Calculated properties

Formula	Symmetry	System	Theory	Wavenumber of the lowest-lying optical phonon at the Brillouin zone centre (negative if imaginary) [cm-1]
L10 FePd	P4/mmm	at 7.5 GPa	r²SCAN	181.1
tetragonal Y$_2$Al$_3$N$_5$	#139	-	MACE-MPA-0 (machine-learned potential)	-336.0